Calculated properties

| crystal | symmetry | functional | result |
|---|---|---|---|
| Ti3N2 | Immm | r2SCAN | ρ 5.03 g/cm3; cohesive energy (E_coh) 6.40 eV atom⁻¹; DOS(EF) 0.462 per eV per atom |
| Ti3GeO8 | C222 | r²SCAN+rVV10 | ρ 4.29 g/cm3; E_compound − E_competing phases 39 meV atom⁻¹; cohesive energy (E_coh) 6.44 eV atom⁻¹ |
| orthorhombic NiK₂P₂ | #63 | r2SCAN | ρ 2.71 g/cm3; E_compound − E_competing phases -35 meV atom⁻¹; cohesive energy (E_coh) 3.21 eV atom⁻¹ |
| triclinic Nb₂Se₉ | #2 | r²SCAN+rVV10 | ρ 5.21 g/cm3; E_compound − E_competing phases -6 meV atom⁻¹; cohesive energy (E_coh) 4.03 eV atom⁻¹ |